DFT results

orthorhombic Ga1 Ge1 Mn4 (Cmcm) by HSE => near-Fermi-level density of states (DOS, window half-width ≈ 0.4 eV) 0.322 states/eV per atom, spin polarisation near the Fermi level -23.39 %, maximum local spin moment 4.228 Bohr magnetons
monoclinic Cu2 O1 Sc6 (P21/c), Li-on-Cu substitution, 1 of 8 replaced by r²SCAN => cell length a 6.054 angstrom, unit-cell edge length b 6.223 angstrom, unit-cell edge length c 10.60 angstrom, average distance from the dopant site to its 6 nearest neighbors 2.784 angstrom, atomic volume change ΔΩ/Ω_0 0.671 %
PdGeBi (C2/m), (001) surface, 15.0 Å film by DFT-LDA (remark: doubtful) => work function 4.40 eV
tetragonal Ga2 Ni1 Pt1 Sr1 (P4/nmm), neutral vacant Ni site, 30-atom cell, chemical potentials of the pure elements by optB88-vdW (remark: doubtful: it includes the strain energy of another functional's geometry) => defect formation enthalpy ΔH_f 0.54 eV